At the r²SCAN with HSE06 band edges level, the Feᵢ defect in t-ZrO₂ (remark: a lower state may be missing; less sure for a partly filled d or f shell; a charge may not be stable; the host's gap may be too narrow) shows a transition level above valence band (0/-1) of 5.27 eV, a transition level below conduction band (0/-1) of 0.44 eV, a transition level above valence band (-1/-2) of 5.41 eV and a transition level below conduction band (-1/-2) of 0.30 eV.
According to HSE06, the Ge(La)–Oᵢ complex in A-La₂O₃ (charge 0, spin 1/2, about C1 symmetry, nucleus: La with 7 O at 2.36 to 2.72 Å, 2.63 Å from the atom with the most spin) (remark: this charge is never the stable one; the isotropic part lacks core polarization) has an isotropic ¹³⁹La hyperfine coupling a of -11.1 MHz and an axial ¹³⁹La hyperfine coupling b (A∥ = a + 2b) of -1.08 MHz.
According to HSE06, the Ge(Al)–Ge(Al) complex in sapphire (Al₂O₃) (charge -1, spin 1/2, about C1 symmetry, nucleus: O with 3 Al at 1.83 to 1.94 Å and 1 Ge at 2.05 Å, 2.05 Å from the atom with the most spin) (remark: this charge is never the stable one) has a principal ¹⁷O hyperfine value (smallest in size) of -110 MHz, a principal ¹⁷O hyperfine value (middle in size) of -110 MHz, a principal ¹⁷O hyperfine value (largest in size) of -171 MHz and a core-polarization part of the isotropic ¹⁷O hyperfine coupling of 15.1 MHz.
According to r²SCAN+rVV10, pyridine adsorbed on AlN(10-10), with one OH on each top Al and one H on each top N (adsorbed without dissociation, 1.08/nm²) (remark: the surface is metastable, as it has a lower form) has a net Bader charge on the adsorbate of 0.05 e and a vacuum level shift on adsorption of -0.62 eV.
According to r²SCAN on HSE06 geometries, the Li(Ga)–Liᵢ complex in GaN (charge 0, spin 1/2, about Cs symmetry, nucleus: Ga with 4 N at 1.94 to 1.95 Å, 4.36 Å from the atom with the most spin, mean of 2 alike) (remark: the isotropic part lacks core polarization; in a test radical the isotropic part was over 25% off the all-electron value) has an isotropic ⁶⁹Ga hyperfine coupling a of -14.8 MHz and an axial ⁶⁹Ga hyperfine coupling b (A∥ = a + 2b) of 1.12 MHz.
At the r²SCAN on HSE06 geometries level, the Ni(Ti) defect in anatase TiO₂ (charge +2, spin 1, about C2 symmetry, nucleus: O with 1 Ni at 1.84 Å and 2 Ti at 2.16 to 2.37 Å, with the most spin, mean of 2 alike) (remark: a lower, rearranged state exists; in a test radical the isotropic part was over 25% off the all-electron value) shows an isotropic ¹⁷O hyperfine coupling a of -54.5 MHz and an axial ¹⁷O hyperfine coupling b (A∥ = a + 2b) of -61.9 MHz.
According to rev-vdW-DF2, I loss from adsorbed SiH₂I₂ to give SiH₂I* and I* on the Co/Si termination of CoSi(100) after preadsorption of 8.5 Cl atoms nm⁻² (A = 1.17 nm²) (remark: this method missed its lab check on clean surfaces' barriers; the saddle has no imaginary mode on a rigid slab; the surface itself rearranges; the layer rearranges into a higher form than its reference, and a lower one may exist; the barrier may be too low, as DFT didn't follow the whole path; it binds differently on the clean surface) has an energy of the transition state less that on the clean surface, both relative to the gas of 4.28 eV.
According to DD-PBE0 on HSE06 geometries, the Sc(Hf)–W(Hf) complex in monoclinic HfO₂ (P2₁/c, #14) (charge +2, spin 1/2, about C1 symmetry, nucleus: Hf with 7 O at 2.03 to 2.20 Å, 2.14 Å from the atom with the most spin) has a net spin on the atom (in its Voronoi cell) of -0.014 electrons.
At the r²SCAN+rVV10 level, Zn replacing Cu at the coincidence interface between the Al-terminated (001) face of θ-phase CuAl₂ and a graphene bilayer (solute density one per 1.08 nm², 3:20 coincidence cell, 15° rotation, graphene strained by 3.5% and -0.4%) (remark: not checked against measurements; an idealized interface, with no sites tried inside the graphene) shows a segregation energy from a substitutional site in bulk CuAl2 (negative if bound) (most stable site) of -0.08 eV.
At the HSE06-D3(BJ)//r²SCAN+rVV10 level, the reaction O-H* + Ti(OEt)4 → O-Ti(OEt)3* + EtOH (first ligand exchange) on α-cristobalite SiO2(101) with 4.9 single silanols per nm² (1.63 nm² cell) (remark: r2SCAN+rVV10 missed its lab check on barriers) shows an activation barrier (from the adsorbed state) of 0.40 eV, a transition-state energy (relative to the separated reactants) of -1.15 eV, a reverse barrier (from the adsorbed products) of 0.51 eV and an overall barrier (largest rise from any state to a later one, desorption included) of 0.64 eV.
According to r2SCAN, V on Hf's site in HfB2 (P6/mmm) has a Bader charge of V of 1.25 e, a magnetic moment of V of 0.79 μB, a relaxation volume of -4.9 Å³, a shortest V-B distance of 2.48 Å and a shortest V-Hf distance of 3.12 Å.
At the r²SCAN ΔSCF on r²SCAN+rVV10 geometries level, a C atom (in C12H10Co2O6; bonded to H, C and 2 Co) of reacted dicobalt hexacarbonyl tert-butylacetylene (rearranged) on Mo(110) slab with a p(2×1) array of O adatoms in threefold-coordinated hollows (½ monolayer) (θ = 0.55 nm⁻²) (remark: not checked against measurements; other products may be lower) shows a core-level C 1s binding-energy shift (relative to C bonded to H, C and 2 Co in gaseous CCTBA, after adding the adsorbate-free surface's work function) of -1.10 eV, an initial-state part of the C 1s shift (relative to C bonded to H, C and 2 Co in gaseous CCTBA, after adding the adsorbate-free surface's work function) of 0.98 eV and a final-state (screening) part of the C 1s shift (relative to C bonded to H, C and 2 Co in gaseous CCTBA, after adding the adsorbate-free surface's work function) of -2.08 eV.
At the HSE06 at r²SCAN's lattice level, Al on Sn's site next to N on O's site in rutile SnO2 (P42/mnm) (charge +4, C1 symmetry, local vibrational mode: the 3rd highest of 6 found about its light atoms, mainly a stretch of O-Al) (remark: its lab check passed, but had no case like this; the defect has a further local mode, which wasn't calculated) shows a harmonic wavenumber of 859 cm-1.
At the r2SCAN level, the Li(Ga)–Ti(Ga) complex in beta-Ga₂O₃ (global-minimum configuration found for each charge state) (remark: the supercell may bias an open shell's anisotropy; not checked against measurements) shows a lowest principal value of the elastic dipole (positive if it expands the crystal) (charge 0) of 0.3 eV, a middle principal value of the elastic dipole (positive if it expands the crystal) (charge 0) of 2.2 eV and a highest principal value of the elastic dipole (positive if it expands the crystal) (charge 0) of 5.3 eV.
At the ωB97M-V/SMD//B3LYP-D4 level, the hydrolysis of the Ge-Ge bond in Ge(GeH₃)(OH)₂-GeH₃ (a cluster model of germanium) in aqueous solution (direct mechanism in pure water, no adduct, 2 extra explicit H2O) (remark: this method missed its lab check) shows an electronic energy of the reactant complex relative to the separated reactants of -39.9 kJ/mol, an electronic energy of the first transition state relative to the separated reactants (Ge-O forms, Ge-Ge breaks and H transfer) of 95.2 kJ/mol, an electronic energy of the intermediate relative to the separated reactants (with the bond broken and a new group on the center) of 83.9 kJ/mol, an electronic energy of the second transition state relative to the separated reactants (H transfer) of 85.5 kJ/mol and an electronic energy of the product complex relative to the separated reactants of -40.2 kJ/mol.
At the rev-vdW-DF2 level, the reaction CHCHCHCHC* → CHCCHCHC* + H* on Al/Cu-terminated η2-CuAl(001) (axes b < c < a) (remark: this method missed its lab check) shows an activation barrier from the adsorbed reactant of 1.36 eV.
According to harmonic transition-state theory on optB88-vdW//rev-vdW-DF2, the reaction SiHCl₃* → SiHCl₂* + Cl* on Si-terminated tetragonal WSi₂(112) precovered with 4.8 CH₃ per nm² (A = 1.24 nm²) (remark: the same calculation in rev-vdW-DF2 missed its lab check on clean surfaces' barriers; the surface itself rearranges; the layer rearranges into a higher form than its reference, and a lower one may exist; the barrier may be too high, as the path starts above the reactants' lowest state) has a log10 of the backward rate constant in s⁻¹ (300 °C, per site at unit coverages) of 0.8.
According to DD-RSH-CAM, the Cd(Al) defect in cubic InAl₃As₄ (P4̄3m, #215) (ordered alloy) (remark: may be too deep; this method missed its lab check) has a transition level above valence band (0/-1) of 0.39 eV and a transition level below conduction band (0/-1) of 1.86 eV.
According to r2SCAN, a complex of a Be atom occupying a Si lattice site and a vanadium atom occupying a Si lattice site in 4H-SiC (global-minimum configuration found for each charge state) (remark: not checked against measurements) has a lowest principal value of the elastic dipole (positive if it expands the crystal) (charge 0) of -0.5 eV, a middle principal value of the elastic dipole (positive if it expands the crystal) (charge 0) of 1.7 eV and a highest principal value of the elastic dipole (positive if it expands the crystal) (charge 0) of 4.7 eV.
According to HSE06 on r²SCAN geometries, an O atom (bonded to 3 In and 1 Zn; 3.60 Å from the defect) at an O vacancy (charge +2; the missing O was bonded to 2 In, 1 Ga and 1 Zn; nearest metals In at 2.1 Å, Zn at 2.3 Å, Ga at 2.5 Å, In at 2.7 Å and In at 3.4 Å) in amorphous In-Ga-Zn-O (In:Ga:Zn = 4:2:3) (remark: such values missed their lab check; a learned potential made the glass) has a quadrupole coupling C_Q of ¹⁷O of -1.73 MHz.
At the r2SCAN level, an O atom (bonded to 2 Ga and 1 Zn; 3.21 Å from the defect) at an O vacancy with one H 3.9 Å away (charge -1; as H on metal; the missing O was bonded to 3 Ga; the metals nearest to the vacant site are Ga at 1.3 Å, Ga at 1.5 Å, Zn at 1.8 Å, Zn at 3.2 Å and Zn at 3.3 Å) in Ga-Zn-O in the amorphous phase (Ga:Zn at. ratio 1:1) (remark: not checked against measurements; a learned potential made the glass; metals trap two of the electrons; without the cell's charged background, about 0.2 eV higher per unit of positive charge; with the core hole its sign may differ) shows an initial-state O 1s binding-energy shift (relative to its element's mean in the defect-free film) of 0.00 eV and an initial-state O 1s binding-energy shift (relative to the same atom without the defect) of 0.14 eV.
At the HSE06 level, an O vacancy near the interface of Si4O5N2 on Si(001) (4.7 Å into the amorphous Si4O5N2 from interface 1, total charge 0, reaction: among the atoms of Si-Si + HF, a step that breaks F-H and forms Si-H and Si-F) (remark: one path at one site in one model; the start is hardly a minimum; the reactants have a lower arrangement; not checked against measurements) shows an energy of the initial state relative to the neutral site alone and HF in the gas of 0.43 eV.
At the r2SCAN level, an O atom (bonded to 4 In; 3.58 Å from the defect) at an O vacancy with one H 2.5 Å away (charge -1; as H on metal; the missing O was bonded to 4 In; the metals nearest to the vacant site are In at 1.6 Å, In at 1.9 Å, In at 2.4 Å, In at 2.6 Å and Zn at 3.6 Å) in In-Zn-O in the amorphous phase (In:Zn at. ratio 2:1) (remark: such values missed their lab check; a learned potential made the glass; it may ionize in a larger cell; metals trap two of the electrons, and in HSE06 such forms are almost never as stable as charge +1) shows a quadrupole coupling C_Q of ¹⁷O of -2.76 MHz and a field-gradient asymmetry η of 0.68.
At the PBEsol ΔSCF on r²SCAN+rVV10 geometries level, a Br atom (bonded to Hf; one of 4 alike) of intact adsorbed HfBr4 on β-Si₃N₄ (0001) covered by 6.0 F and 6.0 NH per square nanometre (θ = 0.67 nm⁻²) (remark: its lab check passed, but had no case like this) shows a core-level Br 3d5/2 binding energy (from the vacuum level of the adsorbate-free surface, calibrated to one measured line) of 74.86 eV.